First-principles data

When 1T-HfTe$_{2}$ (under biaxial strain of -3.6% in the (0001) plane, other dimensions fixed) is calculated with rev-vdW-DF2, the computed band gap E$_{g}$ is 0.00 eV.
We ran DFT (r2SCAN) on antiperovskite Ti$_{3}$InN (under biaxial strain of +1% in the (001) plane) and found that its computed band gap E$_{g}$ is 0.00 eV.
When trigonal CaPb$_{2}$S$_{3}$ [P-3m1] (in the unit cell of CaSn$_{2}$S$_{3}$) is calculated with r2SCAN+SOC, the computed band gap E$_{g}$ is 0.88 eV.
We ran hybrid DFT (HSE06) on rhombohedral UCo$_{3}$ [R-3m] (under biaxial strain of +4.5% in the (0001) plane) and found that its computed band gap E$_{g}$ is 0.00 eV.
We ran LAK on trigonal Ir$_{3}$CuAl$_{6}$ [P3m1] and found that its computed band gap E$_{g}$ is 0.00 eV.
When Al2GaPAs2 [Imm2] (+6.75% shear strain between [100] and [001]) is calculated with HSE06+D3(BJ), the computed band gap E$_{g}$ is 1.69 eV.
When SbPbF7 [P-1] (at 1 GPa) is calculated with hybrid DFT (HSE06), the computed band gap E$_{g}$ is 5.45 eV.
We ran DFT (PBEsol) on eta-Mn$_{3}$N$_{2}$ [I4/mmm] (non-spin-polarized) and found that its computed band gap E$_{g}$ is 0.00 eV.